Calculated properties

amorphous InGaZnO4 of low density (5.53 g/cm³), O atom (bonded to 2 In, 1 Ga and 1 Zn; 3.29 Å from the defect) at interstitial H (charge -1; as a hydroxyl; nearest metals Ga at 2.2 Å, Zn at 2.4 Å, In at 2.7 Å, Ga at 2.8 Å and Zn at 2.9 Å) by r2SCAN (remark: such values missed their lab check; a learned potential made the glass; metals trap two of the electrons, and in HSE06 such forms are almost never as stable as charge +1; includes a lasting rearrangement of the glass) → quadrupole coupling C_Q of ¹⁷O -0.83 MHz, field-gradient asymmetry η 0.87